Computed values

Crystal  Space group  Case  Theory  Result
SmVO4  I41/amd  at 300 K  DFT-r2SCAN  phonon frequency below which 50% of the heat is carried 62 cm⁻¹; phonon frequency below which 90% of the heat is carried 162 cm⁻¹
CoInGaO4  Imma  -  r2SCAN+U  single-axis rms displacement u_rms (Co, 0 K) 0.040 Å; single-axis rms displacement u_rms (In, 0 K) 0.032 Å; single-axis rms displacement u_rms (Ga, 0 K) 0.036 Å; single-axis rms displacement u_rms (O, 0 K) 0.053 Å